When InCuH2O2 (P-4m2, No. 115) is calculated with BLYP, the V/N is 11.9 Å^3/atom.

We ran DFT-PBE on SrAl2ZrO6 (P4/mmm, No. 123) and found that its hole effective mass (harmonic mean over directions) is 0.800 m_0, its Hill-averaged shear modulus GH is 131.8 GPa, its aggregate Young's modulus Y (VRH) is 321.6 GPa, its c11 is 345.0 GPa and its c12 is 132.9 GPa.